Computed values

Ge4Se9 in Pca21
functional: r2SCAN+rVV10
elongation of the equilibrium crystal habit: 1.28

In9Ni4Pr11 in Cmmm
functional: r2SCAN+rVV10
elongation of the equilibrium crystal habit: 1.04
Wulff shape flatness: 1.01
relative area of the most exposed facet family in the Wulff construction: 27 %
area-averaged γ of the equilibrium crystal shape (ECS): 1.15 J/m^2
E_form (5 nm NP): -0.330 eV atom⁻¹
Wadell sphericity of the Wulff polyhedron: 0.95

HfTe4 in P4/mcc
functional: r2SCAN+rVV10
elongation of the equilibrium crystal habit: 1.82
Wulff shape flatness: 1
relative area of the most exposed facet family in the Wulff construction: 62 %
area-averaged γ of the equilibrium crystal shape (ECS): 0.369 J/m^2
E_form (5 nm NP): -0.479 eV atom⁻¹
Wadell sphericity of the Wulff polyhedron: 0.86

TmSrF5 in C2/c
functional: r2SCAN
elongation of the equilibrium crystal habit: 1.16
Wulff shape flatness: 1.12
relative area of the most exposed facet family in the Wulff construction: 23 %
area-averaged γ of the equilibrium crystal shape (ECS): 0.65 J/m^2
E_form (5 nm NP): -4.369 eV atom⁻¹
Wadell sphericity of the Wulff polyhedron: 0.92

D022 Al3Ti
functional: r2SCAN
elongation of the equilibrium crystal habit: 1.06
Wulff shape flatness: 1
area-averaged γ of the equilibrium crystal shape (ECS): 1.706 J/m^2
E_form (5 nm NP): -0.214 eV atom⁻¹
Wadell sphericity of the Wulff polyhedron: 0.92

Pm2Eu in I4/mmm
functional: r2SCAN
elongation of the equilibrium crystal habit: 1
Wulff shape flatness: 1.13
relative area of the most exposed facet family in the Wulff construction: 38 %
area-averaged γ of the equilibrium crystal shape (ECS): 0.77 J/m^2
E_form (5 nm NP): 0.236 eV atom⁻¹
Wadell sphericity of the Wulff polyhedron: 0.94

CuC3N3H4Br in P-1
functional: r2SCAN+D4
elongation of the equilibrium crystal habit: 1.86
Wulff shape flatness: 1.467
relative area of the most exposed facet family in the Wulff construction: 27 %
area-averaged γ of the equilibrium crystal shape (ECS): 0.21 J/m^2
E_form (5 nm NP): -0.045 eV atom⁻¹
Wadell sphericity of the Wulff polyhedron: 0.79

CoGd2Si2 in C2/m
functional: r2SCAN
elongation of the equilibrium crystal habit: 1.21
Wulff shape flatness: 1.22
relative area of the most exposed facet family in the Wulff construction: 28 %
area-averaged γ of the equilibrium crystal shape (ECS): 1.268 J/m^2
E_form (5 nm NP): -0.517 eV atom⁻¹
Wadell sphericity of the Wulff polyhedron: 0.91

Ta2Zr3C5 in R-3m
functional: r2SCAN+rVV10
elongation of the equilibrium crystal habit: 1.01
Wulff shape flatness: 1
relative area of the most exposed facet family in the Wulff construction: 100 %
area-averaged γ of the equilibrium crystal shape (ECS): 1.92 J/m^2
E_form (5 nm NP): -0.732 eV atom⁻¹
Wadell sphericity of the Wulff polyhedron: 0.81

ZnRh5Zr2B2 in P4/mbm
functional: r2SCAN
elongation of the equilibrium crystal habit: 1
Wulff shape flatness: 1.05
relative area of the most exposed facet family in the Wulff construction: 40 %
area-averaged γ of the equilibrium crystal shape (ECS): 2.26 J/m^2
E_form (5 nm NP): -0.599 eV atom⁻¹
Wadell sphericity of the Wulff polyhedron: 0.96

Nb16Ba3O23 in Cmmm
functional: r2SCAN
elongation of the equilibrium crystal habit: 1.21
Wulff shape flatness: 1.49
relative area of the most exposed facet family in the Wulff construction: 40 %
area-averaged γ of the equilibrium crystal shape (ECS): 1.182 J/m^2
E_form (5 nm NP): -2.492 eV atom⁻¹
Wadell sphericity of the Wulff polyhedron: 0.84

Zn12Cu5La2 in R-3m
functional: r2SCAN+rVV10
elongation of the equilibrium crystal habit: 1
Wulff shape flatness: 1.011
relative area of the most exposed facet family in the Wulff construction: 27 %
area-averaged γ of the equilibrium crystal shape (ECS): 1.47 J/m^2
E_form (5 nm NP): -0.088 eV atom⁻¹
Wadell sphericity of the Wulff polyhedron: 0.97

NiMgLa2O6 in R-3
functional: r2SCAN+U
elongation of the equilibrium crystal habit: 1
Wulff shape flatness: 1.011
relative area of the most exposed facet family in the Wulff construction: 48 %
area-averaged γ of the equilibrium crystal shape (ECS): 1.41 J/m^2
E_form (5 nm NP): -2.699 eV atom⁻¹
Wadell sphericity of the Wulff polyhedron: 0.92

Zr6CN2 in P-31m
functional: r2SCAN
elongation of the equilibrium crystal habit: 1
Wulff shape flatness: 1.04
relative area of the most exposed facet family in the Wulff construction: 56 %
area-averaged γ of the equilibrium crystal shape (ECS): 1.761 J/m^2
E_form (5 nm NP): -0.894 eV atom⁻¹
Wadell sphericity of the Wulff polyhedron: 0.91

BeTi6Te2 in P-62m
functional: r2SCAN
elongation of the equilibrium crystal habit: 1.3
Wulff shape flatness: 1
relative area of the most exposed facet family in the Wulff construction: 49.2 %
area-averaged γ of the equilibrium crystal shape (ECS): 1.47 J/m^2
E_form (5 nm NP): -0.258 eV atom⁻¹
Wadell sphericity of the Wulff polyhedron: 0.94

ε-Ti2N
functional: r2SCAN
elongation of the equilibrium crystal habit: 1.07
Wulff shape flatness: 1
relative area of the most exposed facet family in the Wulff construction: 40 %
area-averaged γ of the equilibrium crystal shape (ECS): 2.50 J/m^2
E_form (5 nm NP): -1.216 eV atom⁻¹
Wadell sphericity of the Wulff polyhedron: 0.95

Li5Nb7S14 in C2/c
functional: r2SCAN
remark: with most of the surface rearranged
elongation of the equilibrium crystal habit: 1.05
Wulff shape flatness: 2.343
relative area of the most exposed facet family in the Wulff construction: 42 %
area-averaged γ of the equilibrium crystal shape (ECS): 0.86 J/m^2
E_form (5 nm NP): -1.336 eV atom⁻¹
Wadell sphericity of the Wulff polyhedron: 0.83

TlNb6Se8 in P-3
functional: r2SCAN+rVV10
elongation of the equilibrium crystal habit: 1.28
Wulff shape flatness: 1
relative area of the most exposed facet family in the Wulff construction: 42 %
area-averaged γ of the equilibrium crystal shape (ECS): 1.02 J/m^2
E_form (5 nm NP): -0.829 eV atom⁻¹
Wadell sphericity of the Wulff polyhedron: 0.95

RhSc6Te2 in P-62m
functional: r2SCAN+rVV10
elongation of the equilibrium crystal habit: 1.38
Wulff shape flatness: 1
relative area of the most exposed facet family in the Wulff construction: 57 %
area-averaged γ of the equilibrium crystal shape (ECS): 1.11 J/m^2
E_form (5 nm NP): -0.685 eV atom⁻¹
Wadell sphericity of the Wulff polyhedron: 0.93

Ce2BiTe in P4/mmm
functional: r2SCAN+rVV10
elongation of the equilibrium crystal habit: 1.11
Wulff shape flatness: 1
relative area of the most exposed facet family in the Wulff construction: 46 %
area-averaged γ of the equilibrium crystal shape (ECS): 0.841 J/m^2
E_form (5 nm NP): -1.201 eV atom⁻¹
Wadell sphericity of the Wulff polyhedron: 0.92

Er2CBi in P63/mmc
functional: r2SCAN
elongation of the equilibrium crystal habit: 1.28
Wulff shape flatness: 1
area-averaged γ of the equilibrium crystal shape (ECS): 1.08 J/m^2
E_form (5 nm NP): -0.588 eV atom⁻¹

HfLuN2 in R-3m
functional: r2SCAN
elongation of the equilibrium crystal habit: 1
Wulff shape flatness: 1
relative area of the most exposed facet family in the Wulff construction: 99 %
area-averaged γ of the equilibrium crystal shape (ECS): 1.529 J/m^2
E_form (5 nm NP): -1.853 eV atom⁻¹
Wadell sphericity of the Wulff polyhedron: 0.81

A15 Nb3Ge
functional: r2SCAN
elongation of the equilibrium crystal habit: 1
Wulff shape flatness: 1
area-averaged γ of the equilibrium crystal shape (ECS): 2.024 J/m^2
E_form (5 nm NP): -0.069 eV atom⁻¹
Wadell sphericity of the Wulff polyhedron: 0.98

MnNi6As in P4/mmm
functional: r2SCAN
elongation of the equilibrium crystal habit: 1.08
Wulff shape flatness: 1
relative area of the most exposed facet family in the Wulff construction: 51 %
area-averaged γ of the equilibrium crystal shape (ECS): 1.854 J/m^2
E_form (5 nm NP): 0.001 eV atom⁻¹
Wadell sphericity of the Wulff polyhedron: 0.94